one HF molecule on free-standing monolayer 1H-WS2 with two S vacancies, one in each face and as close as they can be
functional: RPBE-D3(0) on r2SCAN+rVV10 geometries
remark: r2SCAN+rVV10 missed its lab check on the few such cases measured; one such state, which may not be the lowest
energy relative to the free gas (dissociated and chemisorbed): -0.31 eV

single CO molecule on a free-standing nanoporous h-BN monolayer (one N and its three nearest neighbours removed, 6 pore-edge atoms substituted by O)
functional: rev-vdW-DF2 on r2SCAN+rVV10 geometries
remark: r2SCAN+rVV10 missed its lab check on the few such cases measured; partly strain, at r2SCAN+rVV10's lattice constant
potential energy at the permeation saddle point relative to infinite gas–sheet separation: 0.75 eV
activation energy for permeation from the physisorbed state: 0.91 eV

one H2 molecule on free-standing graphene with a six-atom hole (one ring) whose 6 rim atoms each carry one H
functional: r2SCAN+rVV10
remark: r2SCAN+rVV10 missed its lab check on the few such cases measured
potential energy at the permeation saddle point relative to infinite gas–sheet separation: 0.56 eV
physisorption binding energy Eb (negative for a bound state): -0.074 eV
activation energy for permeation from the physisorbed state: 0.64 eV

one H2 molecule on free-standing monolayer 1H-MoS2 with two S vacancies, one in each face and as close as they can be
functional: HSE06-D3(BJ) on r2SCAN+rVV10 geometries
remark: r2SCAN+rVV10 missed its lab check on the few such cases measured; the gas bonds to the opening on its way, and may stay there; the molecule splits and forms again on the way; the molecule can also react with the sheet; partly strain, at r2SCAN+rVV10's lattice constant
potential energy at the permeation saddle point relative to infinite gas–sheet separation: 0.75 eV
activation energy for permeation from the physisorbed state: 0.85 eV

one Ar atom on free-standing monolayer h-BN with a six-atom hole (one ring) whose 6 rim atoms each carry one H
functional: RPBE-D3(0) on r2SCAN+rVV10 geometries
remark: r2SCAN+rVV10 missed its lab check on the few such cases measured; partly strain, at r2SCAN+rVV10's lattice constant
potential energy at the permeation saddle point relative to infinite gas–sheet separation: 1.45 eV
activation energy for permeation from the physisorbed state: 1.55 eV

one Ne atom on free-standing graphene with a six-atom hole (one ring) whose 6 rim atoms are replaced by O
functional: HSE06-D3(BJ) on r2SCAN+rVV10 geometries
remark: r2SCAN+rVV10 missed its lab check on the few such cases measured; partly strain, at r2SCAN+rVV10's lattice constant
potential energy at the permeation saddle point relative to infinite gas–sheet separation: 0.032 eV
activation energy for permeation from the physisorbed state: 0.072 eV

one Ne atom on free-standing monolayer h-BN with a divacancy
functional: rev-vdW-DF2 on r2SCAN+rVV10 geometries
remark: r2SCAN+rVV10 missed its lab check on the few such cases measured; bonds of the sheet break open; partly strain, at r2SCAN+rVV10's lattice constant
potential energy at the permeation saddle point relative to infinite gas–sheet separation: 3.27 eV
activation energy for permeation from the physisorbed state: 3.31 eV
height of the highest peak of the crossing energy profile above the well within the opening: 3.31 eV